{"formula": "monoclinic nickel phosphorus trisulfide (NiPS3)", "sg": "C2/m", "xc": "DFT-PBE", "total magnetic moment per atom [μ_B/atom]": 0.00}